Formula & Functional & Remark & Dissociation energy at 0 K [eV] \\
\hline
gas-phase dissociation SiEt(OMe)2⁺ → Si(OMe)2 + C2H5⁺ & ωB97M-V//ωB97X-D3(BJ) & not checked against measurements & 3.63 \\